First-principles data

hydroxylated (101) face of α-cristobalite SiO₂ with 4.9 OH nm⁻² present as single silanols, those unreacted O-H bonds that were held in place (3 per cell) around the step O-SiMe3* + MoO2Cl2 → O-MoO2Cl* + SiMe3Cl (earlier: SiMe3(NMe2) binds at O-H and loses NMe2 as HNMe2), slab model with a cell area of 1.6 nm²; finite-field PBEsol (remark: not checked against measurements; each bond is taken as a local mode); summed infrared intensity of their stretches (before the step, field normal to the surface): 24 km/mol